First-principles data

Crystal; Symmetry; Functional; Remark; E_mix (ref. CdZn3Se4 and CdZn3Te4, both Pmm2) [meV per atom]
CdZn3Te3Se; Pmm2; rSCAN; doubtful: it includes the strain energy of another functional's geometry; 20.40